PBEsol run on orthorhombic Sn3Si2CGe4 (space group #44) finished: mean distance from Sn to its nearest neighbour = 2.507 Å